trigonal magnesium cadmium zinc sulfide MgCdZnS3 (#156), biaxial ε∥ = -1.2%, (0001) plane; GGA-PBE; mh* (harmonic average over directions) 0.525 m0; energy relative to the unstrained structure 2.505 meV atom⁻¹; average in-plane stress (σxx + σyy)/2 (tensile > 0) -1.318 GPa
orthorhombic scandium lutetium tantalum oxide ScLuTa2O8 (#44); LDA; mh* (harmonic average over directions) 2.525 m0
tetragonal magnesium tin selenide MgSnSe2 (#129); rVV10 (remark: doubtful: the gap is so narrow that the bands may be inverted); mh* (harmonic average over directions) 0.341 m0
SrPbTi2O6 (Fm-3m); GGA-PBEsol (remark: doubtful); mh* (harmonic average over directions) 1.352 m0
tetragonal aluminum zirconium niobium oxide AlZr2NbO8 (#82); r²SCAN (remark: doubtful); mh* (harmonic average over directions) 2.228 m0
cubic PbZrO3; MS2; mh* (harmonic average over directions) 0.453 m0
cubic BaZrO3 (#221), -2.4% uniaxial deformation along [110]; vdW-DF-cx (remark: doubtful); mh* (harmonic average over directions) 1.176 m0
xanthoconite (Ag3AsS3); r²SCAN (remark: doubtful); mh* (harmonic average over directions) 1.374 m0
hexagonal SnSiO4 (#173), P = 12 GPa; GGA-PBE; mh* (harmonic average over directions) 1.792 m0
Mg5S3Se2 (R3m); LDA; mh* (harmonic average over directions) 0.714 m0
monoclinic hafnium oxide HfO2 (#12); PBEsol+U (remark: doubtful); mh* (harmonic average over directions) 4.410 m0
tetragonal potassium niobium oxide K3NbO8 (#121); GGA-PBE (remark: doubtful); mh* (harmonic average over directions) 4.192 m0
monoclinic Y2GeSiO7 (#12); GGA-PBE (remark: doubtful); mh* (harmonic average over directions) 2.931 m0
tetragonal strontium calcium fluoride SrCa2F6 (#139); GGA-PBEsol (remark: doubtful); mh* (harmonic average over directions) 2.157 m0
rhombohedral scandium aluminum nitride ScAl5N6 (#146), biaxial ε∥ = +2%, (11-20) plane; LDA; mh* (harmonic average over directions) 2.056 m0; energy relative to the unstrained structure 8.132 meV atom⁻¹; average in-plane stress (σxx + σyy)/2 (tensile > 0) 6.122 GPa
monoclinic AuAsP2O7 (#5); GGA-PBEsol; mh* (harmonic average over directions) 1.977 m0